Simulation summary

bare TiN(100), surface Ti atom (bonded to 5 N, and to I of the adsorbate; 0.1 Å below the adsorbate-free surface's top heavy atom) beside intact adsorbed HI, coverage 0.86 per nm² | PBEsol ΔSCF on r²SCAN+rVV10 geometries (remark: its lab check passed, but had no case like this; at best metastable, as a reacted form is lower) | Ti 2p3/2 CLS relative to the substrate component: 0.04 eV
hydroxyl-covered anatase TiO2(001) with a terminal OH density of 4.7 × 10¹⁴ cm⁻², surface Ti atom (bonded to 5 O, and to O of the adsorbate; 1.7 Å below the adsorbate-free surface's top heavy atom) beside intact adsorbed MoO2Cl2, coverage = 0.78/nm2 | HSE06 ΔSCF on r²SCAN+rVV10 geometries (remark: its lab check passed, but had no case like this; the real surface's full reconstruction is left out; less sure for a transition metal in a compound) | Ti 2p3/2 CLS relative to the substrate component: 0.16 eV
bare C54-TiSi2(001), surface Ti atom (bonded to 8 Si, and to F of the adsorbate; 0.1 Å above the adsorbate-free surface's top heavy atom; one of 2 alike) beside intact adsorbed TiF4, coverage 0.64 per nm² | RPBE ΔSCF on r²SCAN+rVV10 geometries (remark: its lab check passed, but had no case like this; the thin slab distorts; the surface is metastable, as it has a lower form) | Ti 2p3/2 CLS relative to the substrate component: 0.86 eV
amorphous HfO2 with 6.7 F per nm², Ti atom (bonded to 4 Cl, and to O and F of the surface) of intact adsorbed TiCl4, coverage 0.84 per nm² | r²SCAN ΔSCF on r²SCAN+rVV10 geometries (remark: not checked against measurements; one small patch, and a learned potential made the glass; the surface is metastable, as it has a lower form; a bond of the surface opens; less sure, as electrons probably drifted into a level that the hole pulls down; less sure for a transition metal in a compound) | titanium 2p3/2 core-electron binding energy shift (ΔCEBE) from Ti bonded to 4 Cl in gaseous TiCl4: -1.35 eV | core-hole screening part of the Ti 2p3/2 CLS relative to Ti coordinated to 4 Cl in an isolated TiCl4 molecule: -1.51 eV